| crystal | case | functional | remark | Hill bulk modulus [GPa] | Hill shear modulus [GPa] |
|---|---|---|---|---|---|
| polar orthorhombic (Pca21) HfO2 with La on 3.12% of the cation sites, Sc on 3.12% of the cation sites and compensating vacancies on 1.56% of the O sites | stress-free, one quasi-random Hf30LaScO63 cell | r²SCAN+rVV10 | not checked against measurements | 215 | 112 |